| Crystal | Case | Theory | Remark | Solution energy (taking up monoclinic HfO2 and giving off monoclinic ZrO2) [eV per Hf] | Magnitude of the change on doping in the vacuum-level step [eV] |
|---|---|---|---|---|---|
| freestanding ZrO₂ membrane with (101) faces and 6 cation layers, derived from the tetragonal P42/nmc polymorph | 3.6 × 3.6 × 5.2 Å indexing cell, bare, 1 Zr replaced by Hf per 45 Å² cell, dopants in the middle layers | r2SCAN+rVV10 | not checked against measurements | 0.074 | 0.00 |